Calculated properties

Task: estimate the r2SCAN+rVV10 result for white phosphorus in P-1.
Answer: shear modulus of elasticity 5 GPa and Young's modulus 12 GPa
When P (white, I-43m) is measured, the shear modulus is 1.77 GPa and the Young's modulus is 4.61 GPa.

Q: What does r2SCAN+rVV10 give for CuTa2Te4 in P21/m?
A: The shear modulus of elasticity is 37 GPa and the Young's modulus is 95 GPa.

Q: What does r2SCAN give for Bi5Se5S2 in C2/m?
A: The shear modulus of elasticity is 14 GPa and the Young's modulus is 37 GPa.

Task: estimate the r2SCAN result for beta-CsBiS2 in P21/c.
Answer: shear modulus of elasticity 9 GPa and Young's modulus 23 GPa

Q: What does r2SCAN+D4 give for Ti2SbTe2 in R-3m?
A: The shear modulus of elasticity is 22 GPa and the Young's modulus is 56 GPa.

Q: What does r2SCAN give for Zr3C2 in R-3m?
A: The shear modulus of elasticity is 68 GPa and the Young's modulus is 176 GPa.

Q: What does r2SCAN give for Lu2OsIr3 in P63/mmc?
A: The shear modulus of elasticity is 91 GPa and the Young's modulus is 242 GPa.

Task: estimate the r2SCAN result for HoPt7 in Fm-3m.
Answer: shear modulus of elasticity 62 GPa and Young's modulus 170 GPa

Task: estimate the r2SCAN result for D019 YAl3 in P63/mmc.
Answer: shear modulus of elasticity 45 GPa and Young's modulus 113 GPa

Q: What does LDA give for ordered ScSe0.25S0.75 in Cmmm?
A: The shear modulus of elasticity is 59 GPa and the Young's modulus is 150 GPa.

Q: What does r2SCAN give for Sc2OsSn in P4/mmm?
A: The shear modulus of elasticity is 46 GPa and the Young's modulus is 119 GPa.

Q: What does r2SCAN give for gamma-TiCu in P4/nmm?
A: The shear modulus of elasticity is 67 GPa and the Young's modulus is 174 GPa.
Experimentally, TiCu (amorphous) has a Young's modulus of 96.7 GPa (293 K).

Q: What does r2SCAN give for Ba4Y2Cu6NiO15 in Cmmm?
A: The shear modulus of elasticity is 55 GPa and the Young's modulus is 143 GPa.

Q: What does r2SCAN+rVV10 give for Rb2Sn2O3 in R-3m?
A: The shear modulus of elasticity is 24 GPa and the Young's modulus is 59 GPa.

Q: What does r2SCAN+rVV10 give for YZr4N6 in C2/m?
A: The shear modulus of elasticity is 132 GPa and the Young's modulus is 326 GPa.

Q: What does r2SCAN give for Ti7Ta8RuC16 in P-1?
A: The shear modulus of elasticity is 217 GPa and the Young's modulus is 523 GPa.

Task: estimate the r2SCAN result for YHfSn in I4/mmm.
Answer: shear modulus of elasticity 45 GPa and Young's modulus 114 GPa

Q: What does r2SCAN give for PbSb2O6 (lead metaantimonate) in P-31m?
A: The shear modulus of elasticity is 48 GPa and the Young's modulus is 124 GPa.

Q: What does r2SCAN+rVV10 give for Ba8V2ON8 in P-1 (no spin)?
A: The shear modulus of elasticity is 22.2 GPa and the Young's modulus is 58.4 GPa.

Task: estimate the r2SCAN result for Hf2S (dihafnium sulfide) in C2/m.
Answer: shear modulus of elasticity 52 GPa and Young's modulus 134 GPa

Q: What does r2SCAN give for PtAl5 in I4/mcm?
A: The shear modulus of elasticity is 64 GPa and the Young's modulus is 162 GPa.

Task: estimate the r2SCAN+rVV10 result for InGe2Bi in I-42d.
Answer: shear modulus of elasticity 23 GPa and Young's modulus 60 GPa

Task: estimate the r2SCAN result for TaMn2 in P63/mmc.
Answer: shear modulus of elasticity 115 GPa and Young's modulus 262 GPa

Task: estimate the r2SCAN result for ScMg2Cu in Cmcm.
Answer: shear modulus of elasticity 28 GPa and Young's modulus 74 GPa

Q: What does r2SCAN give for CaNiGe3 in I4mm?
A: The shear modulus of elasticity is 39 GPa and the Young's modulus is 102 GPa.

Q: What does r2SCAN give for ordered HgTe0.25Se0.75 in Pmn21?
A: The shear modulus of elasticity is 13 GPa and the Young's modulus is 35 GPa.

Q: What does r2SCAN+rVV10 give for BiSeS5 in P1?
A: The shear modulus of elasticity is 6 GPa and the Young's modulus is 15 GPa.

Q: What does r2SCAN give for K2CuTaO4 in P4/mmm?
A: The shear modulus of elasticity is 54 GPa and the Young's modulus is 142 GPa.

Q: What does r2SCAN give for Er4P3I in P63/mmc?
A: The shear modulus of elasticity is 46 GPa and the Young's modulus is 114 GPa.

Q: What does r2SCAN give for CaHfSb2 in R-3m?
A: The shear modulus of elasticity is 36 GPa and the Young's modulus is 90 GPa.

Q: What does r2SCAN+rVV10 give for MgCl2·2H2O in C2/m?
A: The shear modulus of elasticity is 13 GPa and the Young's modulus is 34 GPa.

Q: What does LDA give for Ti4ZnGe7 in I-4m2?
A: The shear modulus of elasticity is 93 GPa and the Young's modulus is 225 GPa.